First-principles data

Q: What does MS-B86bl give for Nb9Fe2Ru in C2/m (+2% biaxial strain in the (001) plane)?
A: The density of states within about 0.4 eV of the Fermi energy is 0.713 states/eV per atom.

Q: What does r²SCAN+D3(BJ) give for orthorhombic Nb₂Ti₂SeS in Imma (+2.25% shear strain between [010] and [001])?
A: The density of states within about 0.4 eV of the Fermi energy is 0.589 states/eV per atom, the strain energy is 1.011 meV/atom and the τ_shear is 0.834 GPa.